DFT results

rhombohedral Cd7S3SeTe3 [R3m] was studied in Stillinger-Weber (force field), where its K0 equals 49 GPa. Within GW (G₀W₀@r²SCAN), monoclinic Rb2YBiTe4 [P2/m] is found to have a computed band gap of 2.48 eV. Within r2SCAN meta-GGA, trigonal ordered ScIn0.5Ga0.5O3 [P-3m1] is found to have an electron effective mass m* of 0.31 m_e. Within PBEsol+D3, Mg3CdO4 [Pmmm] (+0.75% uniaxial strain along [100]) is found to have an atomic volume of 10.4 Å³ per atom. NaLuTe2 [R-3m] was studied in OFR2, where its hole effective mass (harmonic mean over directions) equals 0.319 m_e. Within r2SCAN meta-GGA, CaPdCuZn [R3m] is found to have an a-axis lattice constant of 4.293 Å, a unit cell dimension c of 14.64 Å, a volumetric mass density of 5.871 g/cc and a ⟨dNN⟩ of 2.600 Å. Within vdW-DF3-opt1, hexagonal Ba3La [P-6m2] is found to have an atomic volume of 48.7 Å³ per atom. Within HSE12s, tetragonal Ta4W [I4/m] is found to have an average DOS within approximately ±0.2 eV of the Fermi level of 0.820 states/eV per atom. Within DFT-LDA, tetragonal Cs3Ag2I [P4/mmm] (remark: doubtful: it relaxed to a cell whose proportions differ from the given one's by over 8%) is found to have a lowest q = 0 optical phonon frequency ν_opt (minus sign if imaginary) of 23.47 1/cm. As4TeSe3Cl4 [P1] was studied in rVV10, where its K0 equals 28 GPa. AgCuIn2 [I4/mmm] was studied in DFT-LDA, where its average DOS within approximately ±0.2 eV of the Fermi level equals 0.339 states/eV per atom and its average electron speed at the Fermi level equals 10.81 10⁵ m/s. Within HSE06 hybrid DFT, NbRh2Cu [P4/mmm] is found to have a computed band gap of 0.00 eV. Within HSE06 hybrid DFT, trigonal ordered Sn0.5Ge0.5 [P3m1] is found to have a computed band gap of 0.00 eV. monoclinic Sr2MgZr3N6 [C2/m] was studied in DFT-LDA, where its formation energy from the elements equals -1.64 eV/atom. Within AM05, Co2FePb [Fm-3m] is found to have an average DOS within approximately ±0.2 eV of the Fermi level of 1.438 states/eV per atom, an average electron speed at the Fermi level of 1.741 10⁵ m/s, a spin polarisation of the electronic states near the Fermi level of -73.78 % and a maximum local spin moment of 2.887 μ_B. Within M06-SX, monoclinic Ba2BiSbO6 [C2/m] (uniaxially strained by +1% along [100]) is found to have a computed min. direct gap of 4.398 eV.